Calculated properties

HSE predicts that a neutral Zn vacancy defect (site 2 of 3) in Zn3Mg2S2Te3 [Cm, monoclinic] (30 atoms per supercell) has a theoretical widest band gap in the vicinity of the Fermi level of 2.279 eV, a theoretical ε(lowest unoccupied) − ε(highest occupied) of 0.000 eV, a total spin moment per cell of 0.000 μ_B and a maximum spin magnetic moment on a single atom of 0.000 μ_B.
HISS gives a substitutional Sb impurity at the Ge site in AuLaSrGe [F-43m, cubic] (sublattice concentration 1/8) a DOS within ~0.4 eV of EF of 0.356 states/eV per atom.
GGA-PBEsol predicts that the (10-10) surface plane of Ni5Si [P-62m, hexagonal] (3.7 Å thin film) has a magnetic moment of 0.35 μB/atom.
r²SCAN gives a substitutional Au impurity at the Fe site in CoFe3Si4 [R3, rhombohedral] (sublattice concentration 1/12) a DOS within ~0.4 eV of EF of 0.402 states/eV per atom, a spin polarization ratio near the Fermi energy of -25.21 %, a total spin moment per cell of 9.325 μ_B and a maximum spin magnetic moment on a single atom of 1.468 μ_B.
LDA gives a substitutional Ni impurity at the Rh site in a sheet of RhSbS3 (sublattice concentration 1/8) (remark: doubtful: the moment doesn't fit the electron count, so bands are partly filled on this k-mesh) a theoretical ε(lowest unoccupied) − ε(highest occupied) of 0.000 eV.
GGA-PBEsol gives Rh3CoMg2Ca4 [C2, monoclinic] a magnetic moment of 0.10 μB/atom.
MS-B86bl predicts that a neutral Nb vacancy defect in NbSrO3 [R-3c, rhombohedral] (40 atoms per supercell) (remark: doubtful) has a DOS within ~0.4 eV of EF of 0.132 states/eV per atom.
r²SCAN gives the (110) surface plane of Co4FeMn5 [P4/mmm, tetragonal] (5.9 Å thin film) a specific surface energy of 2.35 J m-2.
GGA-PBEsol gives Cu4Hf3Si2 [P-62m, hexagonal] a DOS within ~0.4 eV of EF of 0.336 states/eV per atom.
PET-OMat-S+D3(BJ) (machine-learned potential) gives a neutral Sn-on-Se antisite (7-fold site) in Cs2SrSn2Se4 [C2/m] (27-atom cell, from the pure elements) a formation energy of 3.38 eV.
AM05 gives a substitutional In impurity at the Au site (14-fold site) in Cu4Au8Ba [C2/m, monoclinic] (sublattice concentration 1/16) a DOS within ~0.4 eV of EF of 0.280 states/eV per atom.
r²SCAN gives a substitutional K impurity at the Ba site (site 2 of 2) in BaSb [P-62m, hexagonal] (sublattice concentration 1/18) an energy of substitution of 1.93 eV.
r²SCAN+rVV10 gives the (11-20) surface of CaMg2AsSb [P3m1] (13.5 Å film) (remark: doubtful: it includes the strain energy of another functional's geometry) a specific surface energy of 0.87 J m-2.
v2-sregTM gives the (001) surface plane of CsTeSe3 [P21/c, monoclinic] (6.5 Å thin film) a VBM depth below vacuum of 3.91 eV.
HSE12 predicts that the (110) surface plane of beta-TaNO (7.0 Å thin film) has a conduction band minimum below the vacuum level of 2.99 eV.
r²SCAN+SOC gives the (11-20) surface plane of ZnAg2Sr [R-3m, rhombohedral] (6.8 Å thin film) a vacuum work function of 3.50 eV.
GGA-PBEsol gives a neutral Rh antisite on the Ti site in Rh2TiSi [I4/mmm, tetragonal] (32-atom supercell, referenced to the pure elements) a formation energy of 1.55 eV.
DD-RSH-CAM predicts that a neutral O vacancy defect (2-fold site) in glaserite-type Mo2NaCs3O8 (28 atoms per supercell) has a theoretical ε(lowest unoccupied) − ε(highest occupied) of 4.653 eV.
HSE gives the (001) surface of Ca4Mg [P-421c] (11.5 Å film) (remark: doubtful: the k-mesh, or the interpolation on it, may be too coarse) a vacuum work function of 2.81 eV.
r²SCAN predicts that the (001) surface plane of PdBaSi [P213, cubic] (10.0 Å thin film) has a specific surface energy of 0.98 J m-2.
GGA-PBEsol predicts that Al3Pt2Ni2Si5 [Fmm2, orthorhombic] has an E_form of -0.63 eV atom⁻¹.
GW (G₀W₀@r²SCAN) predicts that a substitutional Mo dopant in germanium (sublattice concentration 1/54) (remark: doubtful: the step to a band edge, which was taken from another method's bands, may not hold here) has a theoretical widest band gap in the vicinity of the Fermi level of 0.588 eV and a theoretical ε(lowest unoccupied) − ε(highest occupied) of 0.588 eV.
LDA gives the (11-20) surface plane of GaSc4C2Sb [P-6m2, hexagonal] (6.6 Å thin film) a vacuum work function of 3.22 eV.
PET-MAD-S 1.6 (machine-learned potential) gives the (100) surface of In2AlN3 [I-4m2] (6.7 Å film) a specific surface energy of 1.69 J m-2.